First-principles data

Crystal & Symmetry & measured & Functional & Eg (QSGW with vertex corrections) [eV] & Minimum direct band gap from QSGW with vertex corrections [eV] \\
\hline
Ga2BiP & I-42d & - & QSGW with the vertex & 0.47 & 0.47 \\
ZnPo (zinc polonide) & No. 216 & - & QSGW with the vertex & 0.61 & 0.61 \\
AlGeSe & No. 166 & - & QSGW with the vertex & 1.76 & 1.76 \\
monoclinic Sr2ScSbO6 & - & - & QSGW with the vertex & 7.30 & 7.30 \\
TlLaS2 & No. 166 & - & QSGW with the vertex & 2.92 & 3.53 \\
zircon-type yttrium orthovanadate & - & band gap = 3.8 eV, band gap = 3.7 eV (host lattice of activated phosphor) & QSGW with the vertex & 5.65 & 5.65 \\
Ba2AuInO4 & No. 123 & - & QSGW with the vertex & 3.96 & 4.46 \\
AuSiP & No. 160 & - & QSGW with the vertex & 1.59 & 2.01 \\
HgZnSeS & R3m & - & QSGW with the vertex & 1.10 & 1.10 \\
Mg2CdSe3 & No. 9 & - & QSGW with the vertex & 3.79 & 3.79 \\
RbIrS2 & R-3m & - & QSGW with the vertex & 2.37 & 2.57 \\
Cd2SnSiP4 & No. 82 & - & QSGW with the vertex & 1.96 & 1.96 \\